Simulation summary

When the reaction HI* + O* → OH* + I* on Ru(0001) is calculated with optB88-vdW//rev-vdW-DF2 (remark: not checked against measurements), the energy change of the surface reaction, each species adsorbed on its own is -1.62 eV.
When the surface reaction CH3C(C)N_ads → CH3CC_ads + N_ads on single-crystal Mo(321) is calculated with RPBE//rev-vdW-DF2 (remark: not checked against measurements), the energy change of the surface reaction, each species adsorbed on its own is -0.64 eV.